First-principles data

With MACE-MPA-0 (machine-learned potential), we obtain for Sn3SiGe4 (Amm2) (-0.5% biaxial strain in the (100) plane) (remark: without LO-TO splitting) a top zone-centre optical mode of 301 1/cm.
Calculations on BY (R3̄m, no. 166) with HSE03 (remark: without LO-TO splitting) yield a top zone-centre optical mode of 663 1/cm.
Calculations on F₆NO₂Ru (Cmmm, no. 65) (under 3 GPa pressure) with SevenNet-0+D3(BJ) (machine-learned potential) (remark: without LO-TO splitting) yield a top zone-centre optical mode of 2516 1/cm.
With SevenNet-0 (machine-learned potential), we obtain for Pb₃S₂Se₃Sn₂ (R3m, no. 160) (-1.5% isotropic strain within the (112̄0) plane) (remark: without LO-TO splitting) a top zone-centre optical mode of 200 1/cm.